DFT results

compound & space group & case & theory & remark & result \\
\hline
WMoP2Br2 & P-6m2 & - & rev-vdW-DF2 & - & density of states N(E) averaged over approximately E$_F$ ± 0.2 eV 0.989 states/eV per atom \\
V2RuCoSi2 & R-3m & -1.5% biaxial strain in the (0001) plane & LDA & - & density of states N(E) averaged over approximately E$_F$ ± 0.2 eV 0.910 states/eV per atom \\
cubic Ir$_3$Pd & Pm$\bar{3}$m, cubic & at the lattice parameters of Ni$_3$Pd & LDA & - & density of states N(E) averaged over approximately E$_F$ ± 0.2 eV 1.106 states/eV per atom \\
trigonal ZrWMo$_2$N$_4$ & P$\bar{3}$m1, trigonal & - & WC & doubtful: the k-mesh, or the interpolation on it, may be too coarse & density of states N(E) averaged over approximately E$_F$ ± 0.2 eV 0.392 states/eV per atom \\
TiHf3C3N & R3m & +1% biaxial strain in the (0001) plane & GGA-PBE & - & density of states N(E) averaged over approximately E$_F$ ± 0.2 eV 0.144 states/eV per atom; ΔE vs. the undeformed cell 3.946 meV atom⁻¹; average in-plane normal stress (+ tensile, − compressive) 5.372 GPa \\
cubic MgAg$_2$Al & Fm$\bar{3}$m, cubic & at the lattice parameters of MgAg$_2$Cd & PBE+D3(BJ) & - & density of states N(E) averaged over approximately E$_F$ ± 0.2 eV 0.226 states/eV per atom; average Fermi velocity 13.04 10⁵ m/s \\
Cu & Fm-3m & +2% biaxial strain in the (001) plane & GGA-PBEsol & doubtful: the differences between the cells may be largely numerical noise or rounding & density of states N(E) averaged over approximately E$_F$ ± 0.2 eV 0.299 states/eV per atom \\
fluorite-type cobalt disilicide & - & - & GGA-PBE & - & density of states N(E) averaged over approximately E$_F$ ± 0.2 eV 0.350 states/eV per atom; average Fermi velocity 7.410 10⁵ m/s \\
tetragonal TiNbRu$_4$Al$_2$ & P4/mmm, tetragonal & - & WC & - & density of states N(E) averaged over approximately E$_F$ ± 0.2 eV 0.624 states/eV per atom \\
titanium ditelluride & - & two-dimensional (2D) nanosheet & GGA-PBEsol & - & density of states N(E) averaged over approximately E$_F$ ± 0.2 eV 0.482 states/eV per atom \\
TaNbCo6 & P4/mmm & +2.4% uniaxial strain along [001], other dimensions held & GGA-PBE & - & density of states N(E) averaged over approximately E$_F$ ± 0.2 eV 1.080 states/eV per atom; ΔE vs. the undeformed cell 7.503 meV atom⁻¹; uniaxial stress (tension positive) 8.380 GPa \\
GaSbTe$_3$ & - & two-dimensional (2D) nanosheet & GGA-PBEsol & - & density of states N(E) averaged over approximately E$_F$ ± 0.2 eV 0.412 states/eV per atom \\
NbSnS4 & - & sheet & r²SCAN & - & density of states N(E) averaged over approximately E$_F$ ± 0.2 eV 0.449 states/eV per atom \\
cubic cerium monoxide & Fm$\bar{3}$m, cubic & - & GGA-PBE & doubtful & density of states N(E) averaged over approximately E$_F$ ± 0.2 eV 1.256 states/eV per atom \\
MgCuO2 & P-6m2 & - & GGA-PBEsol & - & density of states N(E) averaged over approximately E$_F$ ± 0.2 eV 0.451 states/eV per atom; average Fermi velocity 2.946 10⁵ m/s \\
rock salt tantalum monocarbide & - & -2.4% biaxial strain parallel to (001), zero out-of-plane strain & WC & - & density of states N(E) averaged over approximately E$_F$ ± 0.2 eV 0.308 states/eV per atom; average Fermi velocity 9.708 10⁵ m/s \\
BaTaO3 & Pm-3m & - & GGA-PBEsol & - & density of states N(E) averaged over approximately E$_F$ ± 0.2 eV 0.232 states/eV per atom; Hill-averaged shear modulus G$_H$ 100.5 GPa; polycrystalline Young's modulus (Hill) 257.5 GPa; elastic stiffness coefficient c$_{11}$ 384.1 GPa; elastic stiffness coefficient c$_{12}$ 102.0 GPa; elastic stiffness coefficient c$_{44}$ 79.88 GPa \\
NbTa3P4 & Pm & - & GGA-PBE & - & density of states N(E) averaged over approximately E$_F$ ± 0.2 eV 0.395 states/eV per atom \\
orthorhombic Nb$_4$CAs$_3$ & Pmmm, orthorhombic & - & GGA-PBEsol & - & density of states N(E) averaged over approximately E$_F$ ± 0.2 eV 0.760 states/eV per atom \\
cubic NaMoO$_3$ & Pm$\bar{3}$m, cubic & - & GGA-PBEsol & doubtful & density of states N(E) averaged over approximately E$_F$ ± 0.2 eV 0.201 states/eV per atom \\
EuSnN2 & P3m1 & +1.6% biaxial strain in the (0001) plane & GGA-PBEsol & doubtful: the average over energy may be far from the value at the Fermi level itself, and can even change the other way & density of states N(E) averaged over approximately E$_F$ ± 0.2 eV 1.095 states/eV per atom \\
hexagonal SnReS$_4$ & P$\bar{6}$m2, hexagonal & - & r2SCAN+rVV10 & - & density of states N(E) averaged over approximately E$_F$ ± 0.2 eV 0.348 states/eV per atom \\
HfTi2NbSi4 & Pmmm & +2.4% biaxial strain in the (001) plane & LDA & - & density of states N(E) averaged over approximately E$_F$ ± 0.2 eV 0.597 states/eV per atom \\
orthorhombic copper gallium oxide & Cmc2$_1$, orthorhombic & - & rev-vdW-DF2 & doubtful & density of states N(E) averaged over approximately E$_F$ ± 0.2 eV 0.137 states/eV per atom \\